[r2SCAN] GaLu3O9SiSr (space group P21/c): calculated band gap = 4.39 eV
[r²SCAN+U] 6H delafossite AgCoO2 (space group P63/mmc): calculated band gap = 1.72 eV
[r²SCANh] Ni5MnTi2O12 (space group P1): formation energy = -2.04 eV per atom
[r²SCAN+rVV10] AlNaSb4 (space group Pnma), (103) facet: surface energy = 0.58 J/m²